clean Si(001)-(2×1) surface, reaction SiH2Cl2(g) → SiHCl2* + H* (dissociative adsorption) at the two atoms of one dimer (bare Si and bare Si), 2.36 nm² cell / transition-state theory on HSE06-D3(BJ)//r2SCAN+rVV10 (remark: r2SCAN+rVV10 missed its lab check on barriers) / log10(k/s⁻¹) from the adsorbed state at 800 °C 11.4 / log10(k/s⁻¹) from the adsorbed state at 1000 °C 11.5